Calculated properties

Calculations on LiSrN (space group Pnma) with r²SCAN yield a crystal density of 3.64 g cm⁻³, an energy above the convex hull of competing phases of -12 meV atom⁻¹ and an E_coh per atom of 3.33 eV per atom.

With r2SCAN+rVV10, we obtain for monoclinic BiAsTe3 (space group No. 11) a crystal density of 6.74 g cm⁻³, an energy above the convex hull of competing phases of 56 meV atom⁻¹ and an E_coh per atom of 2.70 eV per atom.

With r²SCAN, we obtain for orthorhombic Zr3InC (space group No. 63) a crystal density of 6.94 g cm⁻³, an energy above the convex hull of competing phases of -11 meV atom⁻¹, an E_coh per atom of 6.09 eV per atom and a total density of states (TDOS) at EF of 0.61 per eV per atom.

With r²SCAN, we obtain for tetragonal Li3Ag7Sn2 (space group No. 139) a crystal density of 7.94 g cm⁻³, an energy above the convex hull of competing phases of 35 meV atom⁻¹, an E_coh per atom of 2.77 eV per atom and a total density of states (TDOS) at EF of 0.23 per eV per atom.

With r²SCAN, we obtain for tetragonal Sm5Tl4 (space group No. 139) a crystal density of 9.94 g cm⁻³, an energy above the convex hull of competing phases of 55 meV atom⁻¹ and a total density of states (TDOS) at EF of 0.53 per eV per atom.

With r2SCAN+U, we obtain for triclinic Sr15Cu8Ir8VO48 (space group No. 1) a crystal density of 6.97 g cm⁻³ and an energy above the convex hull of competing phases of 55 meV atom⁻¹.

Calculations on CoHf2N2 (space group I4/mmm) with r²SCAN yield a crystal density of 12.64 g cm⁻³, an energy above the convex hull of competing phases of -21 meV atom⁻¹, an E_coh per atom of 6.96 eV per atom and a total density of states (TDOS) at EF of 0.18 per eV per atom.

With r2SCAN+U, we obtain for triclinic Gd3CuO6 (space group No. 2) a crystal density of 7.84 g cm⁻³ and an energy above the convex hull of competing phases of 27 meV atom⁻¹.

Calculations on monoclinic Ag16Hg8Sn7WSe8S24 (space group No. 8) with r2SCAN+rVV10 yield a crystal density of 5.99 g cm⁻³, an energy above the convex hull of competing phases of 66 meV atom⁻¹, an E_coh per atom of 3.15 eV per atom and a total density of states (TDOS) at EF of 0.09 per eV per atom.

Calculations on tetragonal CaDyNi4P4 (space group No. 123) with r²SCAN yield a crystal density of 6.68 g cm⁻³, an energy above the convex hull of competing phases of -3 meV atom⁻¹ and a total density of states (TDOS) at EF of 0.35 per eV per atom.

Calculations on orthorhombic ScPdP (space group No. 62) with r²SCAN yield a crystal density of 6.40 g cm⁻³, an energy above the convex hull of competing phases of -58 meV atom⁻¹, an E_coh per atom of 5.17 eV per atom and a total density of states (TDOS) at EF of 0.03 per eV per atom.

With r2SCAN+rVV10, we obtain for monoclinic VS5 (space group No. 15) (treated as non-magnetic) a crystal density of 3.00 g cm⁻³, an E_coh per atom of 3.80 eV per atom and a total density of states (TDOS) at EF of 0.26 per eV per atom.

With r2SCAN+rVV10, we obtain for rhombohedral Li6AuIn (space group No. 166) a crystal density of 4.41 g cm⁻³, an energy above the convex hull of competing phases of 14 meV atom⁻¹, an E_coh per atom of 2.33 eV per atom and a total density of states (TDOS) at EF of 0.34 per eV per atom.

Calculations on La3Ni3Sn (space group Cmcm) with r²SCAN yield a crystal density of 7.50 g cm⁻³, an energy above the convex hull of competing phases of 58 meV atom⁻¹, an E_coh per atom of 4.59 eV per atom and a total density of states (TDOS) at EF of 0.68 per eV per atom.

Calculations on rhombohedral Mn2Co4GaGe (space group No. 166) with r²SCAN yield a crystal density of 8.85 g cm⁻³, an energy above the convex hull of competing phases of -6 meV atom⁻¹, an E_coh per atom of 4.27 eV per atom and a total density of states (TDOS) at EF of 0.44 per eV per atom.

Calculations on orthorhombic Sc5GeAs2 (space group No. 62) (treated as non-magnetic) with r2SCAN+rVV10 yield a crystal density of 4.67 g cm⁻³, an E_coh per atom of 5.03 eV per atom and a total density of states (TDOS) at EF of 0.818 per eV per atom.

Calculations on cubic ZnCoFe4O8 (space group No. 216) with r²SCAN yield a crystal density of 5.31 g cm⁻³, an energy above the convex hull of competing phases of 38 meV atom⁻¹ and an E_coh per atom of 4.97 eV per atom.

With r²SCAN, we obtain for tetragonal TiPd5Si (space group No. 123) a crystal density of 9.66 g cm⁻³, an energy above the convex hull of competing phases of -25 meV atom⁻¹, an E_coh per atom of 4.96 eV per atom and a total density of states (TDOS) at EF of 0.28 per eV per atom.

With r²SCAN, we obtain for TlCu7Sb8F48 (space group Fm-3m) a crystal density of 3.79 g cm⁻³, an energy above the convex hull of competing phases of 86 meV atom⁻¹ and an E_coh per atom of 3.62 eV per atom.

Calculations on trigonal GeSi7O16 (space group No. 152) with r²SCAN yield a crystal density of 2.86 g cm⁻³, an energy above the convex hull of competing phases of 13 meV atom⁻¹ and an E_coh per atom of 6.28 eV per atom.

With HSE, we obtain for orthorhombic Pb9Ti7O32 (space group No. 42) (treated as non-magnetic) a crystal density of 7.69 g cm⁻³.

Calculations on trigonal Bi2In2Te5 (space group No. 164) with vdW-DF-cx yield a crystal density of 7.44 g cm⁻³, an energy above the convex hull of competing phases of 50 meV atom⁻¹ and a total density of states (TDOS) at EF of 0.46 per eV per atom.

Calculations on orthorhombic Nb3Be3B (space group No. 63) with r²SCAN yield a crystal density of 6.29 g cm⁻³, an energy above the convex hull of competing phases of 20 meV atom⁻¹, an E_coh per atom of 5.67 eV per atom and a total density of states (TDOS) at EF of 0.46 per eV per atom.

Calculations on TiV2O4 (space group C2/m) with r2SCAN+U yield a crystal density of 4.78 g cm⁻³, an energy above the convex hull of competing phases of 65 meV atom⁻¹ and a total density of states (TDOS) at EF of 0.23 per eV per atom.

With r²SCAN, we obtain for orthorhombic NdCu4Si2 (space group No. 65) a crystal density of 7.18 g cm⁻³, an energy above the convex hull of competing phases of 40 meV atom⁻¹ and a total density of states (TDOS) at EF of 0.28 per eV per atom.

With r²SCAN, we obtain for trigonal ErAl2Ge2 (space group No. 164) a crystal density of 6.00 g cm⁻³, an energy above the convex hull of competing phases of -12 meV atom⁻¹ and a total density of states (TDOS) at EF of 0.27 per eV per atom. In the lab, it shows a density of 6.032 g/cm³ (Al2CaSi2 type, X-ray density, powder XRD Rietveld).

Calculations on tetragonal Sr2GeSiAs4 (space group No. 82) with r2SCAN+rVV10 yield a crystal density of 4.66 g cm⁻³, an energy above the convex hull of competing phases of 50 meV atom⁻¹ and an E_coh per atom of 3.84 eV per atom.

Calculations on orthorhombic TaSbO4 (space group No. 60) with r2SCAN+rVV10 yield a crystal density of 7.35 g cm⁻³, an energy above the convex hull of competing phases of 143 meV atom⁻¹ and an E_coh per atom of 6.08 eV per atom. When TaSbO4 (stibiotantalite, Pna21) is measured, the density is 7.53 g/cm³ (calculated from X-ray cell).

Calculations on Ti4Hg2N (space group Fd-3m) (no spin) with r2SCAN+rVV10 yield a crystal density of 9.31 g cm⁻³, an E_coh per atom of 4.27 eV per atom and a total density of states (TDOS) at EF of 0.666 per eV per atom.

Calculations on LiTaO2 (space group P63/mmc) with r2SCAN+rVV10 yield a crystal density of 9.73 g cm⁻³, an energy above the convex hull of competing phases of -43 meV atom⁻¹ and an E_coh per atom of 6.55 eV per atom.

With r²SCAN, we obtain for B32 LiGa a crystal density of 4.33 g cm⁻³, an E_coh per atom of 2.57 eV per atom and a total density of states (TDOS) at EF of 0.084 per eV per atom.

With r²SCAN, we obtain for La3Ni2Ga3 (space group C2/m) a crystal density of 6.92 g cm⁻³, an energy above the convex hull of competing phases of 45 meV atom⁻¹, an E_coh per atom of 4.29 eV per atom and a total density of states (TDOS) at EF of 0.69 per eV per atom.